Compound; Space group; Case; Functional; Remark; Result
amorphous Ga-Zn mixed oxide with a molar Ga-to-Zn ratio of 2:1; -; "O atom (bonded to 3 Ga; 3.28 Å from the defect) at interstitial H (charge -1; as a hydroxyl; nearest metals Zn at 2.4 Å, Ga at 2.4 Å, Ga at 2.4 Å, Zn at 2.5 Å and Ga at 2.6 Å)"; HSE06 on r2SCAN geometries; "such values missed their lab check; a learned potential made the glass; metals trap two of the electrons; includes a lasting rearrangement of the glass"; quadrupole coupling C_Q of ¹⁷O 5.70 MHz
ordered Hf0.5Zr0.5O2; Pc; La-Sr pair (LaZr–SrHf), polar orthorhombic phase, Hf and Zr in alternate (001) planes, charge -1, atom: O with 1 O at 1.49 Å, 1 Hf at 2.10 Å, 1 Sr at 2.40 Å, 1 La at 2.53 Å and 1 Zr at 2.56 Å, 2.4 Å from the defect; r2SCAN ΔSCF; such values missed their lab check; "core-level O 1s binding-energy shift (relative to the same site in the perfect crystal) 2.58 eV; core-level O 1s binding-energy shift (relative to the mean over O's sites in the perfect crystal) 2.36 eV; initial-state part of the O 1s shift (relative to the same site in the perfect crystal) 2.47 eV; final-state (screening) part of the O 1s shift (relative to the same site in the perfect crystal) 0.11 eV"